First-principles data

- gallium nitride, Na replacing Ga, charge +1, C3v symmetry, local vibrational mode: the 2nd highest of 3, mostly of atoms other than the defect's Na, in a phonon gap: HSE06 at r2SCAN's lattice (remark: its lab check passed, but had no case like this; the ground state's spin is unsure) mode frequency (harmonic) 458 cm-1
- bare molybdenum (110) substrate, band of the symmetric Mo-N stretch of NH bonded to two Mo and N (mixed with the skeletal bend at NH bonded to two Mo and N; one mode per cell) at the reacting site after the step N2H4 → NHNH2* + H* (N2H4 dissociates at a bond to H), 1.1 nm² supercell: rev-vdW-DF2 (remark: such values missed their lab check in r2SCAN+rVV10; the product may have lower forms) harmonic normal-mode frequency 495 cm-1
- OH-terminated α-cristobalite SiO2(101) with 4.9 single Si-OH groups per nm², band of the C-C stretch of CH3 bonded to C (one mode per cell) at the reacting site after the step O-SiMe3* + ZnEt2 → O-ZnEt* + SiMe3Et (earlier: SiMe3(NMe2) binds at O-H and loses NMe2 as HNMe2), 1.6 nm² supercell: DFT-PBEsol (remark: such values missed their lab check in r2SCAN+rVV10; the product may have lower forms) harmonic normal-mode frequency 1017 cm-1
- clean (010) surface of the β polymorph of Ga2O3, band of the antisymmetric Si-C stretch of CH3 bonded to Si (mixed with the rock of CH3 bonded to Si; one mode per cell) at the reacting site after the step SiMe3(NMe2) → SiMe3* + NMe2*, 1.4 nm² supercell: r2SCAN+rVV10 (remark: such values missed their lab check in r2SCAN+rVV10; the product may have lower forms) harmonic normal-mode frequency 681 cm-1, vibrational wavenumber in the harmonic approximation with hydrogen exchanged for deuterium 569 cm-1
- θ-Al2O3 (C2/m), interstitial H, charge +1, Cs symmetry, local vibrational mode: the 2nd highest of 2, a bend or wag of H across its bond to O: HSE06 at r2SCAN's lattice mode frequency (harmonic) 1070 cm-1
- bare ruthenium (0001) substrate, band of the skeletal bend at C bonded to O and Ru (mixed with the skeletal bend at Ru bonded to C and 9 Ru; 4 modes per cell) at the reacting site after the step W(CO)5* → W(CO)4* + CO* (earlier: W(CO)6 dissociates at its bond to CO), 1.0 nm² supercell: r2SCAN+rVV10 (remark: such values missed their lab check in r2SCAN+rVV10; the product may have lower forms) intensity-weighted band centre (harmonic) 429 cm-1
- bare Ir(111), band of the symmetric C-H stretch of CH3 bonded to C (the lower in wavenumber of 2 such; one mode per cell) at the reacting site after the step ZnEt2 → ZnEt* + Et*, 1.0 nm² cell: DFT-PBEsol (remark: such values missed their lab check in r2SCAN+rVV10; the product may have lower forms) harmonic normal-mode frequency 2841 cm-1
- otherwise H-covered Si(001)-2×1, band of the bend of CH bonded to C and Si (the higher in wavenumber of 2 such; one mode per cell) at the reacting site after the step C2H2(g) → C2H2* (at the two atoms of one dimer (bare Si and bare Si)), 2.4 nm² cell: DFT-PBEsol (remark: the product may have lower forms) harmonic normal-mode frequency 1194 cm-1